Computed values

Within r2SCAN, BaS3 (P-421m) is found to have a ρ_calc of 3.85 g/cm^3, a formation energy with respect to competing phases of -28 meV/atom and a crystal binding energy relative to isolated atoms of 4.01 eV per atom. As measured, BaS3 (P-421m) has a density of 3.94 g/cm³.
Within r²SCAN+U+rVV10, FeZrCl6 (P-31c) is found to have a ρ_calc of 2.98 g/cm^3 and a formation energy with respect to competing phases of -5 meV/atom.
Cd4Al6O12Te (I-43m) was studied in r2SCAN, where its ρ_calc equals 4.27 g/cm^3, its formation energy with respect to competing phases equals -15 meV/atom and its crystal binding energy relative to isolated atoms equals 5.25 eV per atom.
ReAlGe (P4/nmm) was studied in r2SCAN, where its ρ_calc equals 11.04 g/cm^3, its formation energy with respect to competing phases equals 32 meV/atom and its crystal binding energy relative to isolated atoms equals 5.23 eV per atom.
TaZnAl (Cmcm) was studied in r2SCAN, where its ρ_calc equals 10.14 g/cm^3, its formation energy with respect to competing phases equals -50 meV/atom, its crystal binding energy relative to isolated atoms equals 4.68 eV per atom and its density of states at the Fermi level equals 0.18 per eV per atom.
Within r²SCAN+rVV10, Sr2Pd3Bi5 (Ibam) is found to have a ρ_calc of 9.48 g/cm^3, a formation energy with respect to competing phases of 73 meV/atom, a crystal binding energy relative to isolated atoms of 3.53 eV per atom and a density of states at the Fermi level of 0.48 per eV per atom.
Within r2SCAN, GeIrS (P21/c) is found to have a ρ_calc of 9.90 g/cm^3, a formation energy with respect to competing phases of 17 meV/atom and a crystal binding energy relative to isolated atoms of 5.17 eV per atom.
CaNi2Sn (P63/mmc) was studied in r2SCAN, where its ρ_calc equals 5.82 g/cm^3, its formation energy with respect to competing phases equals 49 meV/atom, its crystal binding energy relative to isolated atoms equals 3.97 eV per atom and its density of states at the Fermi level equals 0.53 per eV per atom.
Within r²SCAN+U, K2TiO3 (Cmcm) is found to have a ρ_calc of 3.03 g/cm^3 and a formation energy with respect to competing phases of -51 meV/atom. As measured, it has a density of 3.1 g/cm³.
Within r2SCAN, Ta3NbC (C2/m) is found to have a ρ_calc of 13.77 g/cm^3, a formation energy with respect to competing phases of 90 meV/atom, a crystal binding energy relative to isolated atoms of 7.91 eV per atom and a density of states at the Fermi level of 0.59 per eV per atom.
Within r2SCAN, Ti3V2Mn3 (Immm) is found to have a ρ_calc of 6.25 g/cm^3, a formation energy with respect to competing phases of 45 meV/atom, a crystal binding energy relative to isolated atoms of 4.24 eV per atom and a density of states at the Fermi level of 0.77 per eV per atom.
Within r²SCAN+U, AuCrO4 (P-1) is found to have a ρ_calc of 7.56 g/cm^3 and a formation energy with respect to competing phases of 143 meV/atom.
Within r²SCAN+rVV10, In4Se3S (P63mc) is found to have a ρ_calc of 5.27 g/cm^3, a formation energy with respect to competing phases of 8 meV/atom and a crystal binding energy relative to isolated atoms of 3.38 eV per atom.
Within r2SCAN, α-BaCaAlF7 is found to have a ρ_calc of 4.16 g/cm^3, a formation energy with respect to competing phases of -5 meV/atom and a crystal binding energy relative to isolated atoms of 5.51 eV per atom.
Within r2SCAN, SrNi5P2 (Immm) is found to have a ρ_calc of 6.77 g/cm^3, a formation energy with respect to competing phases of 44 meV/atom, a crystal binding energy relative to isolated atoms of 4.55 eV per atom and a density of states at the Fermi level of 0.67 per eV per atom.
Zn2Sn2As3P (C2) was studied in r²SCAN+rVV10, where its ρ_calc equals 5.34 g/cm^3, its formation energy with respect to competing phases equals 2 meV/atom and its crystal binding energy relative to isolated atoms equals 3.13 eV per atom.
Zr6CN2 (P-31m) was studied in r2SCAN, where its ρ_calc equals 6.50 g/cm^3, its formation energy with respect to competing phases equals 41 meV/atom, its crystal binding energy relative to isolated atoms equals 6.84 eV per atom and its density of states at the Fermi level equals 0.50 per eV per atom.
Within r2SCAN, MgZn2N2 (P-3m1) is found to have a ρ_calc of 5.58 g/cm^3 and a formation energy with respect to competing phases of 29 meV/atom.
FeSbO4 (Cmmm) was studied in r²SCAN+U, where its ρ_calc equals 6.01 g/cm^3 and its formation energy with respect to competing phases equals -75 meV/atom. As measured, FeSbO4 (rutile, P42/mnm) has a density of 6 g/cm³ (powder).
Within r2SCAN, YSe2 (Immm) is found to have a ρ_calc of 5.29 g/cm^3, a formation energy with respect to competing phases of 32 meV/atom and a crystal binding energy relative to isolated atoms of 4.86 eV per atom.
Within r²SCAN+rVV10, chalcopyrite CuInSe2 (I-42d) is found to have a ρ_calc of 5.76 g/cm^3, a formation energy with respect to competing phases of -33 meV/atom and a crystal binding energy relative to isolated atoms of 3.57 eV per atom. When CuInSe2 (I-42d) is measured, the density is 5.89 g/cm³ (chalcopyrite) and the cohesive energy is 3.239 eV per atom (heat of atomization).
Within r2SCAN, MgPd7Au4 (P4/mmm) is found to have a ρ_calc of 13.59 g/cm^3, a crystal binding energy relative to isolated atoms of 3.87 eV per atom and a density of states at the Fermi level of 0.75 per eV per atom.
VRh2 (Pnma) was studied in r2SCAN, where its ρ_calc equals 10.44 g/cm^3, its formation energy with respect to competing phases equals 8 meV/atom, its crystal binding energy relative to isolated atoms equals 5.61 eV per atom and its density of states at the Fermi level equals 0.80 per eV per atom.
Sm2MgGe2 (P4/mbm) was studied in r2SCAN, where its ρ_calc equals 6.63 g/cm^3, its formation energy with respect to competing phases equals -56 meV/atom and its density of states at the Fermi level equals 0.30 per eV per atom.